Simulation summary

Al2SiO5 on GaN(0001), N atom (bonded to 1 Si at 1.71 Å and 3 Ga at 2.00 to 2.13 Å; bonded to the added Si; 1.5 Å into the GaN from the interface at the Ga face (0001) of GaN) at a Ga dangling bond (backed by three N) with Si in place of the Ga (charge +2; 1.4 Å into the GaN from the interface at the Ga face (0001) of GaN) in a stack / PBEsol ΔSCF on HSE06 geometries (remark: atoms' shifts narrowly missed their lab check; one small model of the interface) / core-level N 1s binding-energy shift (relative to the same atom without the defect): 1.74 eV / initial-state part of the N 1s shift (relative to the same atom without the defect): 1.74 eV / final-state (screening) part of the N 1s shift (relative to the same atom without the defect): 0.00 eV
Si-O bond breaking by HF2⁻(aq) in SiO2 modeled as a Si(OH)3-OSi(OH)2F cluster, 3 further explicit waters, etchant at 1 mol/L, associative path / r2SCAN-D4/SMD//B3LYP-D4 (remark: this method missed its lab check) / Gibbs energy of the reactant complex relative to the separated reactants (25 °C): -22.2 kJ/mol / Gibbs energy of the first transition state relative to the separated reactants (Si-F forms, 25 °C): 32.7 kJ/mol / Gibbs energy of the intermediate relative to the separated reactants (adduct, 25 °C): 3.3 kJ/mol / Gibbs energy of the second transition state relative to the separated reactants (Si-O breaks and H transfer, 25 °C): 14.5 kJ/mol / Gibbs energy of the product complex relative to the separated reactants (25 °C): -13.6 kJ/mol